DFT results

At the rev-vdW-DF2 level, the band of the bend of H bonded to two Si (mixed with the bend of SiH bonded to two Si; the higher in wavenumber of 2 such; one mode per cell) at the reacting site after the step Cl* + H* → HCl(g) (with both atoms from the first of two neighbouring top atoms that aren't dimerised (SiH-Cl and SiH-H); each site atom also has an outer H) on Si(001)-(2×1):H surface (termination intact outside the sites involved) (2.4 nm² cell) (remark: not checked against measurements; the product may have lower forms) shows an infrared intensity per cell for polarization perpendicular to the surface of 0.9 km/mol.

According to HSE06, the point defect Mn_{B} in c-BN (charge 0, spin 2, about D2d symmetry) (remark: the ground state is unsure) has a total spin population on the B atoms of 0.18 electrons, a total spin population on the Mn atoms of 3.52 electrons and a total spin population on the N atoms of 0.30 electrons.